* bare NiAl(110), surface Al atom (bonded to 6 Ni and 3 Al, and to Cl of the adsorbate; 0.2 Å above the adsorbate-free surface's top heavy atom; one of 4 alike) beside reacted SnCl4 (split into Cl3Sn (on Al and Ni) and Cl (on Al and Ni)), coverage 1.08 per nm²: RPBE ΔSCF on r2SCAN+rVV10 geometries (remark: its lab check passed, but had no case like this; its calibration, in a metal, may not carry over; other products may be lower) binding energy E_b of the aluminum 2p3/2 level with respect to the Fermi energy after calibration to one experimental line 72.84 eV
* bare AlN(10-10), surface Al atom (bonded to 3 N, and to Cl of the adsorbate; level with the adsorbate-free surface's top heavy atom; Al-N 1.79 to 1.90 Å, Al-adsorbate Cl 2.32 Å; one of 2 alike) beside intact adsorbed TiCl4, coverage 1.08 per nm²: HSE06 ΔSCF on r2SCAN+rVV10 geometries (remark: its lab check passed, but had no case like this; partly dissociated, with a bond stretched by over 18%; its calibration, in a metal, may not carry over) binding energy E_b of the aluminum 2p3/2 level with respect to the vacuum level of the surface without adsorbates (calibrated to one measured line) 77.91 eV
* a-Al2O3 (7.2 OH/nm²), surface Al atom (bonded to 4 O, and to C of the adsorbate; 1.5 Å below the adsorbate-free surface's top heavy atom) beside intact adsorbed CH2, coverage 0.90 × 10¹⁴ cm⁻²: r2SCAN ΔSCF on r2SCAN+rVV10 geometries (remark: one small patch, and a learned potential made the glass; the surface is metastable, as it has a lower form; its calibration, in a metal, may not carry over; at best metastable, as a reacted form is lower; a bond of the surface opens) binding energy E_b of the aluminum 2p3/2 level with respect to the vacuum level of the surface without adsorbates (calibrated to one measured line) 79.39 eV
* clean RuAl(110) surface, surface Al atom (bonded to 6 Ru and 4 Al, and to Ru of the adsorbate; level with the adsorbate-free surface's top heavy atom; one of 2 alike) beside reacted (benzene)(1,3-cyclohexadiene)ruthenium (split into C12H13Ru (on Al and Ru) and H (on Ru)), coverage 1.00 × 10¹⁴ cm⁻²: r2SCAN ΔSCF on r2SCAN+rVV10 geometries (remark: its lab check passed, but had no case like this; its calibration, in a metal, may not carry over; other products may be lower) binding energy E_b of the aluminum 2p3/2 level with respect to the Fermi energy after calibration to one experimental line 71.90 eV